| Crystal | Symmetry | Case | Functional | Remark | Result |
|---|---|---|---|---|---|
| trigonal Pb2CdSe2Te (10-10) surface | P-3m1 | 11.1 Å thick film | HSE | - | calculated bandgap energy 1.23 eV |
| orthorhombic Nb2VGe6 | C222 | - | r²SCAN | - | electronic density of states near the Fermi level (within about 0.4 eV) 0.387 states/eV per atom |
| orthorhombic SrGa2Se2Te2 | Cccm | substitutional Sb impurity at the Se site (SbSe), 1 out of 8 | GGA-PBEsol | - | energy of substitution 2.10 eV |
| rhombohedral Pb2HfSnO6 | R3 | neutral Hf on the Pb site (HfPb) (site 1 of 2), 30 atoms per supercell | r²SCAN | - | calculated widest gap in the density of states around EF 2.375 eV; calculated E_LUMO − E_HOMO 2.375 eV |
| MnP-type PtSi | - | substitutional Zr impurity at the Pt site (ZrPt), 25% Zr substitution | LDA | - | electronic density of states near the Fermi level (within about 0.4 eV) 0.472 states/eV per atom |
| tetragonal HfNb2VC4 | I4/mmm | - | r²SCAN | - | electronic density of states near the Fermi level (within about 0.4 eV) 0.403 states/eV per atom |
| In8P5As3 | P3m1 | neutral In vacancy (site 3 of 8), 48-atom cell | r²SCAN | doubtful: the moment doesn't fit the electron count, so bands are partly filled on this k-mesh | total magnetic moment per cell 1.136 μB; highest spin magnetic moment among all atomic sites 0.488 μB |
| orthorhombic BaAg (010) surface | Pnma | 4.9 Å thick film | r²SCAN | doubtful | electronic density of states near the Fermi level (within about 0.2 eV) 0.469 states/eV per atom |
| monoclinic RuRh2Pt6 (010) surface | C2/m | 7.7 Å thick film | GGA-PBEsol | - | electronic density of states near the Fermi level (within about 0.2 eV) 1.565 states/eV per atom |
| orthorhombic InGaAsSb | Pmm2 | neutral In on the Ga site (InGa) (site 3 of 3), 24 atoms per supercell | PBE0 | - | calculated widest gap in the density of states around EF 0.814 eV; calculated E_LUMO − E_HOMO 0.814 eV |
| PdAl5 | I4/mcm | Zn substituting for Pd, 1 in 8 | mBEEF | doubtful: it includes the strain energy of another functional's geometry | energy of substitution 2.91 eV |
| CsCo2S2 | I4/mmm | (101) surface, 10.7 Å film | r²SCAN | - | work function φ 3.85 eV |
| monoclinic RbIn5S8 | C2/m | substitutional I impurity at the S site (IS) (site 4 of 4), 1 out of 16 | HSE | doubtful: it includes the strain energy of another functional's geometry | energy of substitution 1.23 eV |
| trigonal In6NP5 | P3m1 | substitutional Si impurity at the N site (SiN), 1 out of 4 | r²SCANh | - | highest spin magnetic moment among all atomic sites 0.297 μB |
| Mg4P6N12S | I-43m | Ag substituting for Mg, 25% Ag | DD-RSH-CAM | doubtful: the run may have ended in a false, metastable or unconverged electronic or spin state | calculated widest gap in the density of states around EF 5.419 eV; calculated E_LUMO − E_HOMO 0.000 eV |
| orthorhombic MnFe3Co4Ni8 | Pmm2 | substitutional Al impurity at the Ni site (AlNi) (site 6 of 8), 6.25% Al substitution | GGA-PBEsol | - | electronic density of states near the Fermi level (within about 0.4 eV) 0.955 states/eV per atom; near-EF spin polarization -24.15 %; total magnetic moment per cell 42.51 μB; highest spin magnetic moment among all atomic sites 3.060 μB |